Computed values

compound & symmetry & system & expt. & method & result \\
\hline
Ga$_3$TiO$_6$ & No. 146 & - & - & RPBE & largest spin moment on one atom 0.709 μB \\
alpha-SnO & P4/nmm & sheet, 3 layers & SnO (P4/nmm): electron affinity 3.8 eV (printed film about 4 nm thick, UPS) & DFT-LDA & electron affinity 4.0 eV \\